Simulation summary

1. monoclinic In5P3S3 (space group Cm, monoclinic): r²SCAN+rVV10 average volume per atom 26.0 Å3/atom
2. hexagonal Au2Sb3 (space group P6_3/mmc, hexagonal): r²SCAN+D4 average volume per atom 25.2 Å3/atom
3. orthorhombic MnPtZn2 (space group Pmmn, orthorhombic): DFT-r2SCAN average volume per atom 14.2 Å3/atom
4. monoclinic Lu7HfW8O32 (space group C2, monoclinic): DFT-HSE06 average volume per atom 11.7 Å3/atom
5. arsenopyrite-type FeAsSe: r²SCAN+rVV10 average volume per atom 15.5 Å3/atom
6. orthorhombic KV3O7 (space group Pmmn, orthorhombic): r²SCAN+U average volume per atom 14.9 Å3/atom
7. orthorhombic Gd3Pd5 (space group Cmcm, orthorhombic): DFT-PBEsol average volume per atom 19.4 Å3/atom
8. monoclinic Pb8In15AlO40 (space group Cm, monoclinic): DFT-r2SCAN average volume per atom 14.8 Å3/atom